Simulation summary

ordered HgSe0.25Te0.75 in I-42m, same cell size and shape as Cd4SeTe3
functional: DFT (r2SCAN)
remark: without LO-TO splitting
top optical phonon: 156 cm⁻¹

Pt2Pd3 in I4/mmm, +1.5% biaxial strain in the (110) plane
functional: EAM (force field)
remark: without LO-TO splitting
top optical phonon: 190 cm⁻¹

omega-phase titanium
functional: spline MEAM (force field)
remark: without LO-TO splitting
top optical phonon: 212 cm⁻¹

Ca1 In1 Pb1 Sc1 in F-43m
functional: DFT-PBEsol
remark: without LO-TO splitting
top optical phonon: 181 cm⁻¹

Be1 Mg2 O3 in Imm2
functional: DFT-PBEsol
remark: without LO-TO splitting
top optical phonon: 721 cm⁻¹

CdSnS2 in C2/m
functional: DFT-PBEsol
remark: without LO-TO splitting
top optical phonon: 242 cm⁻¹

HfMnCoGe in F-43m
functional: DFT-PBEsol
remark: without LO-TO splitting
top optical phonon: 263 cm⁻¹

Ir1 Si1 Ta1 in F-43m, -2.25% (001) biaxial strain
functional: DFT-PBEsol
remark: without LO-TO splitting
top optical phonon: 310 cm⁻¹